crystal  functional  remark  n (λ = 633 nm)
non-crystalline (In2O3)0.351(ZnO)0.338(ZrO2)0.176(SnO2)0.135  r²SCAN with HSE06's shift  a learned potential made the glass  2.109
non-crystalline (In2O3)0.504(ZnO)0.421(SnO2)0.075  r²SCAN with HSE06's shift  a learned potential made the glass  2.172
non-crystalline (ZnO)0.58(In2O3)0.136(Ga2O3)0.099(SnO2)0.185  r²SCAN with HSE06's shift  a learned potential made the glass  2.065
non-crystalline Si75N5H20 (at.%, 2.348 g/cc)  r²SCAN with HSE06's shift  a learned potential made the glass; this method failed a lab check: refractive index  3.836
non-crystalline (In2O3)0.274(ZnO)0.497(SnO2)0.229  r²SCAN with HSE06's shift  a learned potential made the glass  2.114
amorphous B51H28N21 at 2.017 g/cm³  r²SCAN with HSE06's shift  a learned potential made the glass; this method failed a lab check: refractive index  2.406
amorphous Si54Mg29La11K6 oxide  r²SCAN with HSE06's shift  a learned potential made the glass  1.606
non-crystalline (In2O3)0.58(ZnO)0.319(Ga2O3)0.101  r²SCAN with HSE06's shift  a learned potential made the glass  2.135
non-crystalline (ZnO)0.462(In2O3)0.183(ZrO2)0.355  r²SCAN with HSE06's shift  a learned potential made the glass  2.082
non-crystalline (ZnO)0.679(Ga2O3)0.19(SnO2)0.131  r²SCAN with HSE06's shift  a learned potential made the glass  1.992
amorphous In54Ga30Al16 oxide  r²SCAN with HSE06's shift  a learned potential made the glass  2.004
non-crystalline (ZnO)0.56(MgO)0.26(SiO2)0.18  r²SCAN with HSE06's shift  a learned potential made the glass  1.817